At the HISS level, intermetallic ScTiCu in P4/nmm shows a theoretical E_gap of 0.00 eV.
At the HSE level, Ca₄SiGeO₈ in F222 shows a theoretical E_gap of 5.62 eV.
At the HSE03 level, Ta8Au in I4/mmm shows a theoretical E_gap of 0.00 eV.
According to r²SCAN, Mn₃Hg₂S₂Te₃ in R3m (remark: not the ground state) has a theoretical E_gap of 0.00 eV.
At the HISS level, the hafnium tin nitride Hf₂SnN in R-3m shows a theoretical E_gap of 0.00 eV.
According to DD-r²SCANH, the potassium actinium lanthanum oxide K₂AcLaO₄ in P2/m has a theoretical E_gap of 6.17 eV.
According to mBEEF, Mg4TeSe3 in Pm-3m (+2% biaxial strain in the (111) plane) has a theoretical E_gap of 1.65 eV.
According to r²SCANh, the potassium cadmium indium telluride KCd₂InTe₄ in I-42m has a theoretical E_gap of 1.53 eV.